Simulation summary

Task: estimate the r²SCAN result for N diffusing interstitially in Ti [No. 194] (N in 5-fold Ti coordination at the rate-determining saddle point for three-dimensional diffusion).
Answer: nearest N–Ti separation 1.93 Å, distance from N to the nearest ideal Ti lattice site 1.55 Å and site-to-site distance d for the N jump 1.66 Å